We ran DFT-PBEsol on the titanium indium nitride Ti3InN4 in Pm-3m, #221 and found that its lattice constant a is 4.333 Å.